{"formula": "wurtzite aluminium nitride", "sg": "P6_3mc, #186", "case": "magnesium–beryllium defect pair (Mg_{Al}–Be_{Al}), charge -1, spin 1/2, about Cs symmetry, nucleus: N with 3 Al at 1.84 to 1.87 Å and 1 Mg at 2.01 Å, 3.38 Å from the atom with the most spin, mean of 2 alike", "xc": "PBEsol on HSE06 geometries", "remark": "the sign means little, as η is near 1", "¹⁴N NQCC [MHz]": -0.45}